Simulation summary

HfO$_2$ in the monoclinic P21/c phase with Y on 12.5% of the cation sites, charge-compensating O vacancies on 3.12% of the O sites and the dopants clustered together on neighbouring sites, no external stress, supercell composition Hf$_{28}$Y$_4$O$_{62}$
functional: r²SCAN
remark: not checked against measurements
energy relative to the polar o-phase (Pca2_1): -42.4 meV per formula unit

antipolar Pbca phase of Hf$_{0.75}$Zr$_{0.25}$O$_2$ with Al substituted on 6.25% of the cation sites and 1.56% of the O sites vacant for charge compensation, relaxed lattice parameters and positions (zero stress), one Hf$_{23}$Zr$_7$Al$_2$O$_{63}$ SQS, no configurational averaging
functional: PBEsol
remark: not checked against measurements
energy relative to the polar o-phase (Pca2_1): -1.8 meV per formula unit

Sr/Mo-codoped HfO$_2$ in the antipolar Pbca phase, 3.12 cation% Sr and 3.12 cation% Mo, relaxed lattice parameters and positions (zero stress), one Hf$_{30}$SrMoO$_{64}$ SQS, no configurational averaging
functional: PBEsol
remark: not checked against measurements
energy relative to the polar o-phase (Pca2_1): -17.9 meV per formula unit

antipolar orthorhombic (Pbca) ZrO2 with Mg on 6.25% of the cation sites and Ta on 12.5% of the cation sites, stress-free, one quasi-random Zr26Ta4Mg2O64 cell
functional: r²SCAN
remark: not checked against measurements
energy relative to the polar o-phase (Pca2_1): -3.0 meV per formula unit

La/Mo-codoped ZrO$_2$ in the antipolar Pbca phase, 6.25 cation% La and 3.12 cation% Mo, relaxed lattice parameters and positions (zero stress), one Zr$_{29}$La$_2$MoO$_{64}$ SQS, no configurational averaging
functional: r²SCAN
remark: not checked against measurements
energy relative to the polar o-phase (Pca2_1): -7.0 meV per formula unit

Mg/Ta-codoped HfO$_2$ in the antipolar Pbca phase, 6.25 cation% Mg and 12.5 cation% Ta, relaxed lattice parameters and positions (zero stress), one Hf$_{26}$Ta$_4$Mg$_2$O$_{64}$ SQS, no configurational averaging
functional: r2SCAN+rVV10
remark: not checked against measurements
energy relative to the polar o-phase (Pca2_1): -13.1 meV per formula unit

antipolar orthorhombic (Pbca) Hf0.75Zr0.25O2 with Sc on 12.5% of the cation sites and compensating vacancies on 3.12% of the O sites, stress-free, one quasi-random Hf21Zr7Sc4O62 cell
functional: r²SCAN
remark: not checked against measurements
energy relative to the polar o-phase (Pca2_1): -5.4 meV per formula unit

non-polar orthorhombic (Pbcn) HfO2 with La on 6.25% of the cation sites and compensating vacancies on 1.56% of the O sites, with the dopants filling adjacent cation planes in turn, normal to the polar phase's b axis, no external stress, supercell composition Hf$_{30}$La$_2$O$_{63}$
functional: r2SCAN+rVV10
remark: not checked against measurements
energy relative to the polar o-phase (Pca2_1): 67.7 meV per formula unit

scandium and vanadium co-doped Hf$_{0.5}$Zr$_{0.5}$O$_2$, monoclinic P21/c polymorph, 9.38% and 9.38% of cation sites respectively, relaxed lattice parameters and positions (zero stress), one Hf$_{13}$Zr$_{13}$Sc$_3$V$_3$O$_{64}$ SQS, no configurational averaging
functional: PBEsol
remark: not checked against measurements
energy relative to the polar o-phase (Pca2_1): -42.6 meV per formula unit

La+P co-substituted Hf$_{0.5}$Zr$_{0.5}$O$_2$ with the tetragonal P42/nmc structure (cation-site fractions: 3.12% La, 3.12% P), relaxed lattice parameters and positions (zero stress), one Hf$_{15}$Zr$_{15}$LaPO$_{64}$ SQS, no configurational averaging
functional: HSE06 on r2SCAN+rVV10 geometries
remark: the same calculation in r2SCAN+rVV10 missed its lab check
energy relative to the polar o-phase (Pca2_1): -24.6 meV per formula unit

Si/Ti-codoped HfO$_2$ in the antipolar Pbca phase, 6.25 cation% Si and 6.25 cation% Ti, relaxed lattice parameters and positions (zero stress), one Hf$_{28}$Si$_2$Ti$_2$O$_{64}$ SQS, no configurational averaging
functional: PBEsol
remark: not checked against measurements; the polar phase is strongly distorted
energy relative to the polar o-phase (Pca2_1): 22.5 meV per formula unit

tetragonal (P42/nmc) ZrO2 with Sr on 6.25% of the cation sites and W on 6.25% of the cation sites, stress-free, one quasi-random Zr28Sr2W2O64 cell
functional: r²SCAN
remark: the same calculation in r2SCAN+rVV10 missed its lab check
energy relative to the polar o-phase (Pca2_1): -21.1 meV per formula unit

calcium and niobium co-doped HfO$_2$, monoclinic P21/c polymorph, 6.25% and 12.5% of cation sites respectively, relaxed lattice parameters and positions (zero stress), one Hf$_{26}$Nb$_4$Ca$_2$O$_{64}$ SQS, no configurational averaging
functional: HSE06 on r2SCAN+rVV10 geometries
remark: not checked against measurements
energy relative to the polar o-phase (Pca2_1): -83.2 meV per formula unit

monoclinic (P21/c) Hf0.5Zr0.5O2 with Y on 6.25% of the cation sites and W on 3.12% of the cation sites, stress-free, one quasi-random Zr15Hf14Y2WO64 cell
functional: LDA
remark: not checked against measurements
energy relative to the polar o-phase (Pca2_1): -36.0 meV per formula unit

tetragonal (P42/nmc) ZrO2 with Ho on 6.25% of the cation sites and compensating vacancies on 1.56% of the O sites, stress-free, one quasi-random Zr30Ho2O63 cell
functional: HSE06 on r2SCAN+rVV10 geometries
remark: the same calculation in r2SCAN+rVV10 missed its lab check
energy relative to the polar o-phase (Pca2_1): 4.5 meV per formula unit

Sr+Ta co-substituted ZrO$_2$ with the tetragonal P42/nmc structure (cation-site fractions: 6.25% Sr, 12.5% Ta), relaxed lattice parameters and positions (zero stress), one Zr$_{26}$Ta$_4$Sr$_2$O$_{64}$ SQS, no configurational averaging
functional: r²SCAN
remark: the same calculation in r2SCAN+rVV10 missed its lab check; the tetragonal cell is distorted, and is tetragonal only on average
energy relative to the polar o-phase (Pca2_1): 3.1 meV per formula unit

monoclinic (P21/c) ZrO$_2$ with V on 3.12% of cation sites and N on 1.56% of anion sites, relaxed lattice parameters and positions (zero stress), one Zr$_{31}$VO$_{63}$N SQS, no configurational averaging
functional: HSE06 on r2SCAN+rVV10 geometries
remark: not checked against measurements
energy relative to the polar o-phase (Pca2_1): -59.9 meV per formula unit

strontium and tantalum co-doped HfO$_2$, monoclinic P21/c polymorph, 3.12% and 6.25% of cation sites respectively, relaxed lattice parameters and positions (zero stress), one Hf$_{29}$Ta$_2$SrO$_{64}$ SQS, no configurational averaging
functional: PBEsol
remark: not checked against measurements
energy relative to the polar o-phase (Pca2_1): -54.5 meV per formula unit